Simulation summary

compound & system & functional & remark & result \\
\hline
clean (111) facet of Cu & bis(ethylcyclopentadienyl)ruthenium adsorbed on a full inhibitor layer of (dimethylamino)dimethyl(octyl)silane (bound by SiMe2(nOct)(NMe2) → SiC12H28N* + ½ H2; 1.3 per nm²), less one molecule per cell,, 1.48 nm² of surface per supercell & r2SCAN+rVV10 & - & nearest-neighbour distance from the molecule's H to surface Cu 2.34 Å; vertical distance of the precursor's Ru above the undisturbed layer's highest heavy atom -0.1 Å; Bader net charge of the adsorbate -0.08 e \\
Cu2O(100) with 5.6 bridging OH per nm² (a model of copper's native oxide), carrying the product of O-H* + RuCpEt(CO)2 → O-RuEt(CO)2* + CpH & H2 adsorbed, 1.43 nm² cell & r2SCAN+rVV10 & the precursor's own reaction is doubtful & nearest-neighbour distance from the molecule's H to surface Cu 2.94 Å; Bader net charge of the adsorbate -0.01 e \\